crystal, system, method, remark, result
amorphous SiO2 bearing 1.4 free OH groups per nm², "ligand transfer O* + WOF4 → O-WOF3* + F*, which hands F to a top Si atom (originally bonded to 4 O), periodic surface cell, 1.45 nm² in area", ωB97M-V//r²SCAN+rVV10, "not checked against measurements; a higher saddle may lie on the way; one patch of a glass that a learned potential made; the site is in a strained three-membered ring; the surface is metastable, as it has a lower form", activation barrier (from the adsorbed state) 0.92 eV; transition-state energy (relative to the separated reactants) -0.19 eV; reverse barrier 1.86 eV; overall barrier (largest rise from any state to a later one) 0.92 eV
"Si(100)-(2×1), with one NH2 and one H on each dimer, and every NH2 on the same side of the row", "etch step (*Si)2(*SiH)Si(NH2) + HCl(g) → (*Si)2(*SiH)SiCl + NH3(g) (HCl replacing NH2), 1.18 nm² cell", HSE06-D3(BJ)//r²SCAN+rVV10 with a ωB97M-V cluster correction, r2SCAN+rVV10 missed its lab check on barriers; a higher saddle may lie on the way; a proton is already shared or passed in the adsorbed state; the saddle covers only a later part of the step, activation barrier (from the adsorbed state) 0.32 eV
"Ge(100)-(2×1) with OH-Ge-Ge-H dimers, all oriented the same way along the row", "reaction O-H* + ZnEt2 → O-ZnEt* + C2H6 (first ligand exchange), slab model with a 1.28 nm² lateral cell", rev-vdW-DF2//r²SCAN+rVV10, r2SCAN+rVV10 missed its lab check on barriers, "activation barrier (from the adsorbed state) 0.74 eV; transition-state energy (relative to the separated reactants) 0.08 eV; reverse barrier (from the adsorbed products) 1.51 eV; overall barrier (largest rise from any state to a later one, desorption included) 0.74 eV"
β-Si3N4(0001) slab with 6.0 NH2 and 6.0 NH surface sites per nm², "reaction N-SiH(NMe2)2* + NH3 + NH3 → N-SiH(NH2)(NMe2)* + HNMe2 + NH3 (co-reactant's ligand exchange; following N-H* + SiH(NMe2)3 → N-SiH(NMe2)2* + HNMe2; the grafted Si is bonded to one NH of the surface), simulation box cross-sectional area: 1.50 nm2", RPBE//r²SCAN+rVV10, r2SCAN+rVV10 missed its lab check on barriers, activation barrier (from the adsorbed state) 1.95 eV; transition-state energy (relative to the separated reactants) 1.95 eV; reverse barrier (from the adsorbed products) 1.95 eV
hydroxylated monoclinic HfO2(-111) surface bearing 2.3 terminal OH and 2.3 bridging OH per nm², "reaction O-Mg(C5H5)* + H2O → O-Mg(OH)* + CpH (co-reactant's ligand exchange; following O-H* + MgCp2 → O-Mg(C5H5)* + CpH; the grafted Mg is bonded to two O and one OH of the surface), simulation box cross-sectional area: 1.31 nm2", rev-vdW-DF2//r²SCAN+rVV10, r2SCAN+rVV10 missed its lab check on barriers; a higher saddle may lie on the way; the barrier may be largely the molecule's release from another site; the saddle covers only a later part of the step, "activation barrier (from the adsorbed state) 0.66 eV; transition-state energy (relative to the separated reactants) -0.61 eV; overall barrier (largest rise from any state to a later one, desorption included) 1.09 eV"
"(OH + H)/Si0.5Ge0.5(100) (one Si–OH and one Ge–H per dimer, alternate sides of the row)", "etch step (*Ge)(*GeH)(*Si)Si(OH) + HF(g) + HF(g) → (*Ge)(*Si)SiF(OH) + *GeH2 + HF(g) (HF breaking the Si-Ge dimer bond, with a second HF as the proton's relay), scission of the 2.46 Å bond at the Si center initially coordinated by one O (1.66 Å), one Si (2.36 Å) and two Ge (2.40, 2.46 Å), 1.22 nm² cell", HSE06-D3(BJ)//r²SCAN+rVV10, r2SCAN+rVV10 missed its lab check on barriers; a higher saddle may lie on the way; one random arrangement of the alloy, activation barrier (from the adsorbed state) 1.73 eV